| formula | system | theory | remark | ε_def − E_CBM (occupied Kohn-Sham level), q = -1 [eV] |
|---|---|---|---|---|
| O vacancy capturing one H in amorphous In-Si-O (In:Si = 5:1) | 5 sites averaged, local shell In2Si1 | DFT-HSE06 | a learned potential made the glass; not checked against measurements; leaves out levels buried in the valence band; some of its traps are shallow in r2SCAN, and may ionise in a larger cell | -0.55 |